DFT-r2SCAN predicts that Nb3Si5As [C2] (keeping the Nb3Ge5As lattice) has a mean distance to the nearest neighbour of 2.627 Å and a mean distance from the Si site to its 10 nearest neighbours of 2.796 Å. DFT-HSE06 gives GeSi3 [P-4m2] (under uniaxial strain of +2.4% in the [100] direction) a theoretical smallest direct gap of 0.904 eV.